bare Cu(111), benzaldehyde adsorbed, 0.88 nm² cell | rev-vdW-DF2//r2SCAN+rVV10 (remark: this method missed its lab check on desorption) | molecular adsorption energy (negative if bound): -0.46 eV
Ge DB backed by three Ge atoms near the Ge(001)/GeO$_{2}$ interface, interface model 2, 0.0 Å from interface 2 on the Ge side | HSE06 (remark: one site in one model; one charge is only metastable; this method failed its lab check on Si and SiC) | vertical level above valence band of Ge (charge +1 to 0): 0.05 eV | relaxation energy after the vertical transition (charge +1 to 0): 0.42 eV | mass-weighted displacement ΔQ between the charge states (+1/0): 7.7 amu^½ Å
the aqueous cleavage of the Si-O bond of Si(OCH2CH3)3-OCH2CH3 by acid hydrolysis with H3O⁺, 3 further explicit waters, etchant at 1 mol/L, associative path | B3LYP-D4/C-PCM (remark: this method missed its lab check; probably too high, as the hydronium must stay beside the bond) | Gibbs energy rise at 25 °C (between the two points that set ωB97M-V's barrier): 85.0 kJ/mol
the gas-phase dissociative ionization e⁻ + YI3 → YI2⁺ + I + 2 e⁻ | B2GP-PLYP-D3(BJ)//ωB97X-D3(BJ) (remark: not checked against measurements) | thermochemical threshold energy at 0 K: 10.29 eV
hydroxylated HfO$_{2}$ (monoclinic) ($\bar{1}$11), 2.3 terminal + 2.3 bridging OH/nm^2, reaction O-H* + Hf(OiPr)4 → O-Hf(OiPr)3* + iPrOH (first ligand exchange), 1.31 nm² supercell | HSE06-D3(BJ)//r2SCAN+rVV10 (remark: r2SCAN+rVV10 missed its lab check on barriers) | activation barrier (from the adsorbed state): 0.64 eV | transition-state energy (relative to the separated reactants): -3.55 eV | reverse barrier (from the adsorbed products): 0.06 eV | overall barrier (largest rise from any state to a later one, desorption included): 0.84 eV
gaseous Zr(vinyl)(OMe)3, name: trimethoxo(vinyl)zirconium | ωB97M-V//ωB97X-D3(BJ) (remark: not checked against measurements) | vertical ionization energy: 9.07 eV | adiabatic ionization energy: 8.02 eV
gas-phase dissociative electron attachment e⁻ + Mg(NH2)(OiPr) → Mg(NH2)⁻ + OiPr | ωB97M-V//ωB97X-D3(BJ) (remark: not checked against measurements) | thermochemical threshold energy at 0 K: 3.12 eV
reaction of adsorbed HCl with adsorbed O to form adsorbed OH and adsorbed Cl on molybdenum (321) | RPBE//rev-vdW-DF2 (remark: not checked against measurements) | reaction energy (each species adsorbed separately): -2.13 eV